ωB97M-V/C-PCM//B3LYP-D4 predicts that HF-induced Si–Si bond scission in the silicon model cluster Si(SiH₃)F₂–SiH₃ in the aqueous phase (6 additional explicit water molecules, 1 M etchant, associative mechanism) (remark: this method missed its lab check) has a Gibbs free energy of association of the separated reactants into the reactant complex at 25 °C of 40.7 kJ/mol, a Gibbs free energy change at 25 °C from the separated reactants to transition state 1 (Si-F bond-forming step) of 42.7 kJ/mol, a Gibbs free energy at 25 °C of adduct intermediate Int1 referenced to the infinitely separated reactants of 18.7 kJ/mol, a ΔG_TS2 (Si-Si breaking, T = 25 °C, relative to the free reactants) of 88.0 kJ/mol, a Gibbs free energy of the second intermediate (bond cleaved, new group on the central atom) relative to the separated reactants at 25 °C of 81.8 kJ/mol and a ΔG of the product complex vs. separated reactants (25 °C) of -100.6 kJ/mol. DLPNO-CCSD(T)/CBS//B3LYP-D4 plus ωB97M-V/SMD solvation predicts that HF-induced Si–Si bond scission in the silicon model cluster Si(SiH₃)₂(OH)–SiH₃ in the aqueous phase (3 additional explicit water molecules, 1 M etchant, associative mechanism) (remark: this method missed its lab check) has a Gibbs free energy of association of the separated reactants into the reactant complex at 25 °C of 21.9 kJ/mol, a ΔG(separated reactants → TS1) for Si-F formation with 2 H transfers at 25 °C of 82.7 kJ/mol, a free energy of the adduct intermediate relative to the isolated reactants at 25 °C of 83.1 kJ/mol, a TS2 free energy relative to the sum of the isolated reactants (Si-Si breaking, transfer of 2 H, T = 25 °C) of 105.8 kJ/mol and a ΔG of the product complex vs. separated reactants (25 °C) of -78.4 kJ/mol.